First-principles data

With DFT (PBEsol), we obtain for the neutral Te vacancy (site 1 of 2) in monoclinic Y$_{4}$SnPTe$_{2}$ (P2/m) (supercell of 32 atoms) a density of states within about 0.4 eV of the Fermi level of 0.422 states/eV per atom.
With r2SCAN meta-GGA, we obtain for Yb3Ag2HgGe3 (Amm2) (remark: doubtful) a density of states within about 0.4 eV of the Fermi level of 4.436 states/eV per atom.
With DFT (PBEsol), we obtain for tetragonal Ca$_{2}$La$_{2}$Ag$_{8}$Si$_{7}$Ge (I4/mmm) (dopants close together) a density of states within about 0.4 eV of the Fermi level of 0.279 states/eV per atom and an interaction energy of the pair (negative for attraction) of -0.020 eV.
With r2SCAN meta-GGA, we obtain for neutral interstitial H in cubic SrW$_{4}$O$_{12}$ (Im$\bar{3}$m) (supercell of 34 atoms) (remark: doubtful: the cell's symmetry or starting geometry may have kept it from a lower structure) a density of states within about 0.4 eV of the Fermi level of 0.208 states/eV per atom.
Calculations on monoclinic Ga$_{2}$PSb (C2/m) with r2SCAN meta-GGA yield a density of states within about 0.4 eV of the Fermi level of 0.379 states/eV per atom.
With OFR2, we obtain for In substituting for Al (site 1 of 6) in RuCu3Al6 (P3m1) (1 in 18) a density of states within about 0.4 eV of the Fermi level of 0.217 states/eV per atom.
Calculations on trigonal Sc$_{3}$CuZn$_{3}$Si$_{2}$ (P31m) with BEEF-vdW yield a density of states within about 0.4 eV of the Fermi level of 0.331 states/eV per atom.
Calculations on tetragonal CrGaAl$_{2}$ (I4/mmm) with r²SCAN+rVV10 yield a density of states within about 0.4 eV of the Fermi level of 0.267 states/eV per atom and a largest spin moment on one atom of 2.795 μB.
Calculations on an atomically thin sheet of PtPdTe$_{3}$Se with HSE06 hybrid DFT yield a density of states within about 0.4 eV of the Fermi level of 0.393 states/eV per atom.
With v2-sregTM, we obtain for a neutral P interstitial in hexagonal Mo$_{2}$P$_{3}$ (P$\bar{6}$m2) (supercell of 35 atoms) a density of states within about 0.4 eV of the Fermi level of 0.352 states/eV per atom.
Calculations on tetragonal Ti$_{2}$RuNi$_{2}$Al$_{5}$ (P4/mmm) with r2SCAN meta-GGA yield a density of states within about 0.4 eV of the Fermi level of 0.569 states/eV per atom.
Calculations on monoclinic Au$_{8}$Cu$_{4}$Bi (C2/m) with HSE06 hybrid DFT yield a density of states within about 0.4 eV of the Fermi level of 0.290 states/eV per atom.
With HLE17, we obtain for ZrAuCu4 (F-43m) (remark: doubtful: the average over energy may be far from the value at the Fermi level itself, and can even change the other way) a density of states within about 0.4 eV of the Fermi level of 0.402 states/eV per atom.
Calculations on the neutral Tl vacancy in tetragonal Tl$_{2}$CuNiF$_{6}$ (P4/mmm) (supercell of 30 atoms) with DFT (PBEsol) (remark: not the ground state; doubtful) yield a density of states within about 0.4 eV of the Fermi level of 0.538 states/eV per atom, a spin polarisation near the Fermi level of -15.60 %, a net spin moment of the cell of 3.823 μB and a largest spin moment on one atom of 1.623 μB.
Calculations on triclinic TiHf$_{2}$NbO$_{8}$ (P1) with DFT-LDA yield a density of states within about 0.4 eV of the Fermi level of 0.550 states/eV per atom, a spin polarisation near the Fermi level of 19.17 % and a largest spin moment on one atom of 0.258 μB.
With HSE06 hybrid DFT, we obtain for Se at the S position (4-fold site) in hexagonal Ta$_{9}$Ni$_{2}$S$_{6}$ (P$\bar{6}$2m) (5.56% Se substitution) a density of states within about 0.4 eV of the Fermi level of 0.288 states/eV per atom.
Calculations on the neutral Y vacancy (next to 1 As, 2 P and 3 Se) in monoclinic Y$_{4}$AsPSe$_{2}$ (P2/m) (supercell of 32 atoms) with r²SCAN+SOC yield a density of states within about 0.4 eV of the Fermi level of 0.271 states/eV per atom.
With r2SCAN meta-GGA, we obtain for the neutral Ag vacancy (site 1 of 3) in orthorhombic Ag$_{5}$Al (Pmmn) (supercell of 24 atoms) a density of states within about 0.4 eV of the Fermi level of 0.291 states/eV per atom.
With r²SCAN+SOC, we obtain for Ga at the B position in orthorhombic Pd$_{2}$B (Pnnm) (1/8 substitution) a density of states within about 0.4 eV of the Fermi level of 0.257 states/eV per atom.
Calculations on cubic TaMn$_{4}$Rh (F$\bar{4}$3m) with r2SCAN meta-GGA (remark: doubtful: the average over energy may be far from the value at the Fermi level itself, and can even change the other way) yield a density of states within about 0.4 eV of the Fermi level of 1.214 states/eV per atom.
With HSEsol, we obtain for Ca2AuCu3Ge4 (P-4m2) a density of states within about 0.4 eV of the Fermi level of 0.314 states/eV per atom.
Calculations on orthorhombic Ir$_{13}$AuRh$_{2}$ (Pmma) (pair arrangement: intermediate) with r²SCAN+SOC yield a density of states within about 0.4 eV of the Fermi level of 0.944 states/eV per atom.
Calculations on Pb substituting for Al (3-fold site) in IrAl3 (P63/mmc) (1.85% Pb) with HISS yield a density of states within about 0.4 eV of the Fermi level of 0.104 states/eV per atom.
With r2SCAN meta-GGA, we obtain for As at the P position (next to 6 Cr and 3 Nb) in trigonal NbCrP (P31m) (1/9 substitution) a density of states within about 0.4 eV of the Fermi level of 0.588 states/eV per atom, a net spin moment of the cell of 0.000 μB and a largest spin moment on one atom of 0.000 μB.
With DFT (PBEsol), we obtain for InHf5N4 (C2/m) a density of states within about 0.4 eV of the Fermi level of 0.526 states/eV per atom.
With r²SCAN+D3(BJ)-ATM, we obtain for As at the Si position (4-fold site) in tetragonal ThRuSi$_{3}$ (I4mm) (1/15 substitution) a density of states within about 0.4 eV of the Fermi level of 0.356 states/eV per atom.
Calculations on Fe5Co3Pt8 (Pm) with DFT (PBEsol) yield a density of states within about 0.4 eV of the Fermi level of 0.879 states/eV per atom, a spin polarisation near the Fermi level of -43.22 % and a largest spin moment on one atom of 3.015 μB.
Calculations on a neutral In vacancy (10-fold site) in Pd11Au4In9 (Cmmm) (48-atom cell) with DFT (PBEsol) yield a density of states within about 0.4 eV of the Fermi level of 0.378 states/eV per atom.
Calculations on trigonal LaInAl (P31m) with HSE06 hybrid DFT yield a density of states within about 0.4 eV of the Fermi level of 0.479 states/eV per atom.
With HSE06 hybrid DFT, we obtain for hexagonal Cu$_{3}$Sn (P6$_{3}$/mmc) a density of states within about 0.4 eV of the Fermi level of 0.214 states/eV per atom.
Calculations on Sb at the Zn position in rhombohedral ZnGeH$_{6}$ (R$\bar{3}$) (1/4 substitution) with MS-B86bl yield a density of states within about 0.4 eV of the Fermi level of 0.102 states/eV per atom.
Calculations on the neutral Ta vacancy (site 1 of 5) in trigonal Ta$_{5}$VC$_{3}$ (P3m1) (supercell of 36 atoms) with r²SCAN+SOC yield a density of states within about 0.4 eV of the Fermi level of 0.373 states/eV per atom.